compound  space group  case  functional  remark  quadrupole coupling constant CQ of ⁹⁹Tc [MHz]
α-Al2O3  R-3c  Tc on Al's site, charge +1, spin 3/2, about C3 symmetry, nucleus: Tc with 6 O at 1.96 to 2.00 Å, part of the defect and with the most spin  DD-PBE0 on HSE06 geometries  not checked against measurements  -2.51